Simulation summary

r²SCAN run on lutetium hafnium oxide Lu₂HfO₅ (space group #2) finished: decomposition energy (negative if stable) = 16 meV per atom